formula & space group & case & method & net spin moment [μB/atom] \\
\hline
CoZn & No. 194 & - & WC & 0.68 \\
CrNbSe$_{4}$ & No. 31 & isolated sheet, 2L & GGA-PBE & 0.43 \\
hexagonal close-packed Ni & - & (0001) surface, 16.1 Å thin film & DFT-LDA & 0.60 \\
CoAg & No. 166 & (11$\bar{2}$0) surface, 6.7 Å thin film & GGA-PBEsol & 0.86 \\
VO$_{2}$ & - & (100) slab, roughly 9 angstroms thick & AM05 & 0.33 \\
CrSnO$_{4}$ & No. 65 & (100) surface, 6.5 Å thin film & PBEsol+U & 0.33 \\
HfTiV2O8 & - & sheet & RPBE & 0.17 \\
MoCoSi & No. 216 & (110) surface, 5.8 Å thin film & RPBE & 0.00 \\